Computed values

formula	symmetry	system	method	remark	result
TiIr6Rh	Fm-3m, cubic	-	r2SCAN meta-GGA	-	cell parameter a 7.683 Å; ρ 19.10 g/cc; average nearest-neighbor distance 2.716 Å
Cs2RbAsF6	Fm-3m, cubic	ε_[110] = -0.8%, uniaxial	mBEEF	-	computed smallest direct gap 5.046 eV
Ni6In5Sn	R32, rhombohedral	applied [0001]–[1-100] shear of +0.75%	r2SCAN meta-GGA	-	computed Eg 0.00 eV
LaAu2Si2	Fmmm, orthorhombic	-	HSE06 hybrid DFT	-	density of states within about 0.4 eV of the Fermi energy 0.208 states/eV per atom; max. Γ phonon freq. (computed cell) 418.1 cm⁻¹
Lu2NiZn	Amm2, orthorhombic	-	DFT (PBEsol)	-	density of states within about 0.2 eV of the Fermi energy 0.756 states/eV per atom; Fermi-surface average of vF 3.284 10⁵ m/s; Hill shear modulus 23.29 GPa; Hill-averaged Young's modulus 63.78 GPa; Poisson's ratio (Voigt–Reuss–Hill average) 0.369; speed of sound (longitudinal, polycrystalline) 3.322 km/s
HgZn3SeTe2S	Pm, monoclinic	-	RS-DDH	-	computed Eg 1.01 eV
PbB2GeO6	R-3	-	HSE06 hybrid DFT	-	computed Eg 5.51 eV
Ti2Ru	P4/mmm, tetragonal	-	r2SCAN meta-GGA	-	cell parameter a 3.066 Å; cell length c 9.756 Å; ρ 7.127 g/cc; average nearest-neighbor distance 2.674 Å; closest interatomic contact involving ruthenium 2.636 Å
Mg3GeC2N6	C2/m, monoclinic	-	r2SCAN meta-GGA	-	mean atomic volume 11.7 Å3/atom
MgGa2SiN4	I-42m	-	GW (G0W0 from r2SCAN)	-	computed smallest direct gap 4.729 eV
Mg2ZrGeN4	Pmn2_1, orthorhombic	-	DFT (PBEsol)	-	θD from the mean sound velocity 519.0 K
CsTlCu2BrCl3	P1	-	DFT (PBEsol)	-	average ε∞ 3.624; directionally averaged long-wavelength refractive index 1.904
Rb3BAs2	C2/c, monoclinic	applied [001]–[010] shear of +1.8%	DFT-LDA	-	ΔE vs. the undeformed cell 0.268 meV per atom; shearing stress 0.150 GPa
CmPt2	Fd-3m, cubic	-	DFT (PBEsol)	-	mean atomic volume 18.5 Å3/atom
monoclinic hafnium molybdate	C2/c, monoclinic	(001) biaxial strain, ε = +1%	PET-MAD-S 1.6 (machine-learned potential)	-	ΔE vs. the undeformed cell 1.542 meV per atom; average of the two in-plane principal stresses (tension taken as positive) 1.880 GPa
Ba2Ca4P2SbAs	I4mm, tetragonal	-	mTASK	-	computed Eg 3.46 eV
MgCaO2	R-3m, rhombohedral	(0001) biaxial strain, ε = -2.4%	r2SCAN+D3(BJ)	without LO-TO splitting	maximum zone-center phonon frequency (no LO-TO splitting) 561 cm⁻¹
TaAl2	P4/mmm	-	DFT (PBEsol)	-	density of states within about 0.4 eV of the Fermi energy 0.644 states/eV per atom; direction-averaged Drude plasma frequency 3.857 eV; intraband plasma energy for polarisation parallel to the basal plane 2.528 eV; ħω_p,c 5.643 eV; orientationally averaged ρλ figure of merit 15.63 10⁻¹⁶ Ω m²; ab-plane ρ × λ 32.16 10⁻¹⁶ Ω m²
WTi4	C2/m, monoclinic	-	PET-OMAD-S (machine-learned potential)	-	enthalpy of formation 0.01 eV atom⁻¹
Eu2O2Se	P-3m1, trigonal	-	HSE06 hybrid DFT	doubtful	computed Eg 0.96 eV
Zr2SSeTe2	P3m1, trigonal	-	DFT-LDA	-	softest optical mode frequency at q = 0 (negative if unstable) 27.73 cm⁻¹
Ir2ZnGe	P4/mmm, tetragonal	-	r2SCAN-L	-	enthalpy of formation -0.15 eV atom⁻¹
LiCu2PSe4	I-42m	-	r2SCAN meta-GGA	-	softest optical mode frequency at q = 0 (negative if unstable) 49.93 cm⁻¹
Al3PAs2	P6_3mc, hexagonal	ε_[1-100] = -2%, uniaxial	PET-OMAD-S+D3(BJ) (machine-learned potential)	-	average κL at 300 K 33.30 W/(m·K); phonon thermal conductivity κph in the plane normal to c at 300 K 36.44 W/(m·K); κL along the c axis at 300 K 27.03 W/(m·K); average lattice thermal conductivity of the isotopically pure crystal at 300 K 33.30 W/(m·K)
MgPb3S4	C2/m	-	r2SCAN meta-GGA	-	static εr 76.8
Mo2Pd5Ir	Amm2, orthorhombic	-	r2SCAN meta-GGA	without LO-TO splitting	maximum zone-center phonon frequency (no LO-TO splitting) 231 cm⁻¹
In3GaP2Sb2	Pmm2	-	vdW-DF-C09	-	enthalpy of formation -0.08 eV atom⁻¹
Sc4HfTiIn6	I4/mmm	-	PET-OMat-S (machine-learned potential)	without LO-TO splitting	maximum zone-center phonon frequency (no LO-TO splitting) 232 cm⁻¹
WSTe	R3m	-	BEEF-vdW	-	softest optical mode frequency at q = 0 (negative if unstable) 12.74 cm⁻¹
SrThCl6	R-3, rhombohedral	-	PET-MAD-S 1.6 (machine-learned potential)	-	enthalpy of formation -2.63 eV atom⁻¹
Sc2RuIn	P4/mmm, tetragonal	under 1.5 GPa	PBEsol+DMFT	-	largest persistent d-electron local moment in the paramagnet 0.000 μ_B; largest instantaneous d-shell magnetic moment 1.452 μ_B; m*/m_band 1.030
Al3AsSb2	P6_3mc, hexagonal	-	DFT (PBEsol)	-	electron band mass 0.10 m0